Task: estimate the r²SCAN+rVV10 result for triclinic CuH<sub>4</sub>CoO<sub>4</sub> (P-1) (remark: doubtful: it includes the strain energy of another functional's geometry).
Answer: ΔE<sub>f</sub> -0.98 eV atom⁻¹

Task: estimate the PET-MAD-S 1.6 (machine-learned potential) result for Ca2NF (R-3m).
Answer: ΔE<sub>f</sub> -2.28 eV atom⁻¹